Within r²SCAN, Ca3HgZn2Te6 (P3m1) is found to have a directionally averaged hole effective mass (harmonic mean) of 0.272 m_0.
Cu3Ba2P (Pmm2) was studied in PET-OMat-S (machine-learned potential), where its bulk modulus B_0 equals 45 GPa.
Within PBEsol, PbRbSbBr4Cl2 (C2) is found to have a cell volume per atom of 38 A^3/atom.
B3N2As (I-4m2) (+1.5% uniaxial strain along [110]) was studied in HSE06, where its calculated bandgap equals 1.8 eV.
MoRuSi4C6 (P3m1) was studied in r2SCAN+SOC, where its density of states N(E) averaged over approximately E_F ± 0.4 eV equals 0.253 states/eV per atom.
ordered BaSr0.5Ca3.5Mg (I4mm) was studied in r2SCAN+SOC, where its density of states N(E) averaged over approximately E_F ± 0.4 eV equals 1.111 states/eV per atom.
Within HSE12s, ZnMg2S3 (P-3m1) (on the lattice of Mg2ZnSe3) is found to have a calculated minimum direct band gap of 2.985 eV.
Within SG4, Al2CdSeTe3 (P1) is found to have a calculated minimum direct band gap of 1.675 eV.